gas-phase ion-pair formation e⁻ + AlCl2(NMe3) → AlCl(NMe3)⁺ + Cl⁻ + e⁻ | B2GP-PLYP-D3(BJ)//ωB97X-D3(BJ) (remark: not checked against measurements) | thermodynamic energy threshold E_thr at 0 K 7.03 eV
amorphous Ta4N5 with one Ta atom replaced by Re, average over sites | RPBE on r²SCAN geometries (remark: not checked against measurements; a learned potential made the glass; sites were chosen for an easy hop of the host's atom) | defect-pair binding energy with a neighbouring V_Ta (positive: attractive, negative: repulsive) -0.23 eV | activation barrier for a jump into an adjacent vacant Ta site 1.41 eV | relative activation energy for vacancy hopping vs Ta (barrier difference less binding) 0.40 eV
4H-SiC (P63mc), Rh on Si's site, 4H polytype, hexagonal (h) Si site, charge +1 | r²SCAN + T-matrix (remark: not checked against measurements; the defect's scattering is probably a little low; a weak resonance can come from the cell's size) | phonon-scattering resonance frequency f_res 4.5 THz
CH3CNHCH on the (10-15) surface of ruthenium | r²SCAN+rVV10//rev-vdW-DF2 (remark: the same calculation in rev-vdW-DF2 missed its lab check; some starts fell apart, so it may be short-lived) | formation energy referenced to gas-phase CH4, NH3 and H2 2.40 eV
gaseous AuBr3, name: gold tribromide | B2GP-PLYP-D3(BJ)//ωB97X-D3(BJ) | singlet-to-triplet electronic energy change 0.63 eV
Cu (Fm-3m, #225), atomic selenium adsorbed on the (111) surface, step-bound Se* with 2 Cu(edge), 1 Cu(foot) and 2 Cu(terrace) as bonded neighbors, 1 Se* per 7.6 Å of close-packed B step (triangular microfacet), unreconstructed vicinal (332), 11.7 Å terraces | PBEsol | height relative to the unrelaxed step edge -0.05 angstrom | in-plane offset Δx from the unrelaxed step edge in the step-down direction 2.04 angstrom | minimum Se-Cu distance 2.43 angstrom
gaseous Mo(iPrCp)H, name: hydrido(isopropylcyclopentadienyl)molybdenum | ωB97X-D3(BJ) (remark: a ground state's spin is unsure) | shortest center-to-ligand Mo-C distance 2.121 angstrom | maximum centre-to-ligand Mo–C distance 2.319 angstrom | Mo–H interatomic distance (central atom to ligand) 1.817 angstrom | H-Mo-iPrCp angle 160 degrees
alpha-cristobalite SiO2 (101) surface carrying 4.9 × 10¹⁴ single silanols/cm², band of the bend of OH bonded to Hf and Si (one mode per cell) at the reacting site after the step O-HfCl3* + H2S → O-HfCl2(SH)* + HCl (earlier: HfCl4 binds at O-H and loses Cl as HCl), supercell cross-section 1.6 nm² | rev-vdW-DF2 (remark: such values missed their lab check in r2SCAN+rVV10; the product may have lower forms) | ν̃_harm 1082 cm-1
amorphous HfO2 surface with an OH density of 6.7 nm⁻², reaction Ru(C6H6)(chd) → Ru(C6H6)* + chd (Ru(C6H6)(chd) = (benzene)(1,3-cyclohexadiene)ruthenium), 1.19 nm² supercell, gas pressure 10 Pa | transition-state theory on r²SCAN+rVV10 (remark: this method missed its lab check on sticking probabilities; a higher saddle may lie on the way; a lower path may exist; a structure isn't fully relaxed; crowded by its periodic images; one patch of a glass that a learned potential made; the saddle covers only part of the step; the saddle may be that of another motion; with estimated vibrations) | log10 of the net rate per site in s⁻¹ at 150 °C, ignoring competing reactions -22.5 | log10 of the net rate per site in s⁻¹ at 250 °C, ignoring competing reactions -18.4 | log10 of the net rate per site in s⁻¹ at 350 °C, ignoring competing reactions -15.8 | log10 of the net rate per site in s⁻¹ at 450 °C, ignoring competing reactions -13.9
AlN(10-10), with one NH2 on each top Al and one H on each top N, after adsorbing 1.1 HCl per nm², 0.93 nm^2 surface supercell | RPBE//r²SCAN+rVV10 | change in vacuum level on surface modification, aligned to the potential in the slab interior 0.44 eV
La7Pt3 (P6_3mc, #186), DFT-r2SCAN optimised crystal structure | r²SCAN + Boltzmann transport with a constant mean free path (remark: not checked against measurements) | Δρ⊥/ρ0 (orbital, averaged over three axes, Bλ = 100 T·nm) 5.5 % | Δρ⊥/ρ0 (orbital, averaged over three axes, Bλ = 1000 T·nm) 130 % | orbital Δρ/ρ (B ∥ I, three-axis average, Bℓ = 100 T nm) 2.5 % | orbital Δρ/ρ (B ∥ I, three-axis average, Bℓ = 1000 T nm) 36 %
polar orthorhombic (Pca21) Hf0.5Zr0.5O2 with Si on 6.25% of the cation sites, (111) film at -1% biaxial strain, one quasi-random Hf15Zr15Si2O64 cell | r²SCAN+rVV10 (remark: not checked against measurements) | lattice constant a 5.280 angstrom | b-axis lattice parameter 4.990 angstrom | c lattice parameter 5.019 angstrom